First-principles data

Crystal & Symmetry & System & Method & Remark & Result \\
\hline
CrNi2 & I4/mmm & (001) surface, 5.3 Å film & HISS & doubtful & work function Φ 4.06 eV \\
GaCuSe$_2$ & I$\bar{4}$2m, tetragonal & - & HSE06 & - & elastic constant C$_{44}$ 1.49 GPa; ν$_{VRH}$ 0.362 \\
Zr$_5$Se$_4$ & I4/m, tetragonal & - & PET-MAD-S 1.6 (machine-learned potential) & - & elastic constant C$_{44}$ 43.27 GPa; ν$_{VRH}$ 0.266; longitudinal wave velocity of the polycrystalline aggregate 4.527 km s⁻¹; aggregate shear-wave velocity V$_S$ 2.558 km s⁻¹; Debye temperature derived from elastic moduli 300.5 K \\
TbNaS$_2$ & R$\bar{3}$m, rhombohedral & - & revPBE0 & doubtful & calculated largest energy gap near the Fermi level 3.744 eV \\
(10$\bar{1}$0)-oriented Pb$_4$S$_2$SeTe surface & R$\bar{3}$m, rhombohedral & d$_{slab}$ = 6.2 Å & r²SCAN & - & electron affinity χ 4.13 eV \\
Al$_6$VTa & P4/mmm, tetragonal & - & GGA-PBEsol & - & E$_f$ -0.30 eV atom⁻¹ \\
Bi$_3$AsS$_3$ & P2$_1$/m, monoclinic & - & GGA-PBEsol & - & V/N 26.4 Å^3/atom \\
Ni$_3$Ta$_4$ & Cmmm, orthorhombic & neutral point defect V$_{\mathrm{Ta}}$ (14-fold site), 28-atom simulation cell, Ni-rich chemical potentials & GAM & doubtful: it includes the strain energy of another functional's geometry & formation energy E$_f$ 2.62 eV \\
Cu$_3$Ag$_5$ & P4mm, tetragonal & - & GGA-PBEsol & - & density of states N(E) averaged over approximately E$_F$ ± 0.4 eV 0.281 states/eV per atom \\
InLa$_2$Si$_2$ & P4/mbm, tetragonal & neutral point defect V$_{\mathrm{Si}}$, supercell size: 30 atoms, reference: pure elements & GGA-PBEsol & - & formation energy E$_f$ 1.41 eV \\
Ca2Mg3Au2Ga & Cm & (010) surface, 6.5 Å film & HSE06 & - & density of states N(E) averaged over approximately E$_F$ ± 0.2 eV 0.414 states/eV per atom \\
Mg$_8$O$_2$AsS$_5$ & Cc, monoclinic & middle impurity pair & r²SCAN & - & cell spin magnetic moment 2 μ_B; maximum local spin moment 0.473 μ_B; pair interaction energy E$_{int}$ (negative values indicate attraction) -0.115 eV \\
AgBa$_8$As$_5$ & I$\bar{4}$, tetragonal & point defect Ge$_{\mathrm{As}}$ (site 1 of 2), 20% Ge-doped & LDA & - & calculated largest energy gap near the Fermi level 0.411 eV; calculated gap between the highest occupied and lowest unoccupied levels 0.000 eV \\
PtCaRa$_2$O$_6$ & Fm$\bar{3}$m, cubic & neutral point defect V$_{\mathrm{Ca}}$, supercell size: 40 atoms & LDA & - & density of states N(E) averaged over approximately E$_F$ ± 0.4 eV 0.682 states/eV per atom \\
ZnTa$_8$ & I4/mmm, tetragonal & - & GGA-PBEsol & - & V/N 17.3 Å^3/atom \\
HgCu$_2$SiS$_2$Se$_2$ & C2, monoclinic & neutral point defect Si$_{\mathrm{Cu}}$, supercell size: 32 atoms, reference: pure elements & GGA-PBEsol & - & formation energy E$_f$ 2.16 eV \\
Al$_3$AgY$_4$ & P4/mmm, tetragonal & - & GGA-PBEsol & - & elastic constant C$_{33}$ 83.46 GPa; elastic constant C$_{44}$ 59.05 GPa; ν$_{VRH}$ 0.303; longitudinal wave velocity of the polycrystalline aggregate 4.725 km s⁻¹; aggregate shear-wave velocity V$_S$ 2.514 km s⁻¹; Debye temperature derived from elastic moduli 294.9 K \\
NbVC & P3m1 & neutral Nb-on-V antisite (site 2 of 3), 36-atom cell, from the pure elements & GGA-PBEsol & - & formation energy E$_f$ -0.05 eV \\
(101)-oriented Sn$_4$NiPd surface & P4/mmm, tetragonal & d$_{slab}$ = 11.0 Å & r²SCAN & - & γ$_{surf}$ 0.60 J m⁻² \\
PdTe2 & Pnma & Br substituting for Te (site 2 of 2), 1 in 16 & r²SCAN & - & ΔE$_{sub}$ 0.13 eV \\
BiY$_2$O$_2$ & I4/mmm, tetragonal & point defect In$_{\mathrm{Y}}$, 1/10 substitution & r²SCAN & - & ΔE$_{sub}$ 5.20 eV \\
MnIr3Al2 & P-3m1 & (10-10) surface, 11.0 Å film & optB88-vdW & - & work function Φ 4.66 eV \\
CaRhZn & Pnma & (010) surface, 8.7 Å film & GGA-PBEsol & - & γ$_{surf}$ 1.10 J m⁻² \\
AuPdSb$_2$ & P$\bar{3}$m1, trigonal & - & r²SCAN & - & V/N 22.2 Å^3/atom \\
In$_5$Te$_2$SeS$_2$ & R$\bar{3}$m, rhombohedral & - & r²SCAN & - & E$_f$ -0.46 eV atom⁻¹ \\
ZrScGe & P4/nmm, tetragonal & - & HISS & - & density of states N(E) averaged over approximately E$_F$ ± 0.2 eV 0.316 states/eV per atom \\
Hf2Zr2C & C2/m & - & PET-OMAD-S (machine-learned potential) & - & polycrystalline shear modulus in the Voigt-Reuss-Hill approximation 47.57 GPa; polycrystalline Young's modulus (Hill) 124.0 GPa; ν$_{VRH}$ 0.304; longitudinal wave velocity of the polycrystalline aggregate 4.147 km s⁻¹; aggregate shear-wave velocity V$_S$ 2.202 km s⁻¹; Debye temperature derived from elastic moduli 276.2 K \\
(11$\bar{2}$0)-oriented GaAuZr surface & P$\bar{6}$m2, hexagonal & d$_{slab}$ = 4.3 Å & r²SCAN & - & mean nearest-neighbour distance 2.752 Å; film thickness t from the outermost nuclear positions 2.641 Å; shortest interatomic distance 2.702 Å \\
CoPtGe2 & P21/m & neutral Co-on-Pt antisite, 32-atom cell & LDA & - & density of states N(E) averaged over approximately E$_F$ ± 0.4 eV 0.399 states/eV per atom \\
zinc-blende AlAs & F-43m & (110) surface, 16.1 Å film & PET-OMAD-S (machine-learned potential) & - & γ$_{surf}$ 0.78 J m⁻² \\
Al$_4$CuNi$_2$ & R3m, rhombohedral & neutral point defect V$_{\mathrm{Ni}}$ (next to 6 Al and 6 Ni), supercell size: 28 atoms & TM & - & density of states N(E) averaged over approximately E$_F$ ± 0.4 eV 0.488 states/eV per atom \\
Sn4Ge4SeSTe6 & #2 & - & HSE06 & - & mean bond length at the S site for 6-fold coordination 2.939 Å \\